Calculated properties

When orthorhombic FePO4 in Cmcm, #63 is calculated with r2SCAN+U with spin-orbit coupling, the canting angle of the magnetic moments is 0.59 deg and the weak ferromagnetic moment per magnetic atom is 0.050 Bohr magnetons.
When monoclinic chromium molybdenum fluoride CrMoF6 in P21/c, #14 is calculated with r2SCAN with spin-orbit coupling, the canting angle of the magnetic moments is 4.11 deg and the weak ferromagnetic moment per magnetic atom is 0.214 Bohr magnetons.
We ran r2SCAN+U with spin-orbit coupling on FeCr(BO3)2 in P21/c and found that its canting angle of the magnetic moments is 0.70 deg and its weak ferromagnetic moment per magnetic atom is 0.048 Bohr magnetons.
We ran r2SCAN with spin-orbit coupling on LiNbO3-type LiOsO3 in R3c and found that its canting angle of the magnetic moments is 0.00 deg and its weak ferromagnetic moment per magnetic atom is 0.000 Bohr magnetons.
We ran r2SCAN with spin-orbit coupling on orthorhombic lanthanum tungsten oxide LaWO3 in Pnma, #62 and found that its canting angle of the magnetic moments is 3.13 deg and its weak ferromagnetic moment per magnetic atom is 0.122 Bohr magnetons.
We ran r2SCAN with spin-orbit coupling on orthorhombic strontium rhenium oxide SrReO3 in Pnma, #62 and found that its canting angle of the magnetic moments is 0.00 deg and its weak ferromagnetic moment per magnetic atom is 0.000 Bohr magnetons.
When orthorhombic LuFeO3 is calculated with r2SCAN+U with spin-orbit coupling, the canting angle of the magnetic moments is 0.64 deg and the weak ferromagnetic moment per magnetic atom is 0.053 Bohr magnetons.